DFT results

RbAg₂Cd₂Cl₇ in I4/mmm, #139 by HSE06 → calculated least direct gap 3.83 eV, calculated band gap with spin-orbit coupling 2.24 eV
Rb₂BaBi₂O₇ in I4/mmm, #139 by HSE06 → calculated band gap 0.45 eV
LaNiGa in P2₁/c, #14 by r2SCAN → states at the Fermi level 0.46 per eV per atom
RaAuAmSe₃ in Cmcm, #63 by r²SCAN+rVV10 → states at the Fermi level per eV per atom of its element (Ra 6d) 0.067, states at the Fermi level per eV per atom of its element (Au 5d) 0.16, states at the Fermi level per eV per atom of its element (Am 6d) 0.083, states at the Fermi level per eV per atom of its element (Am 5f) 2.23, states at the Fermi level per eV per atom of its element (Se 4p) 0.27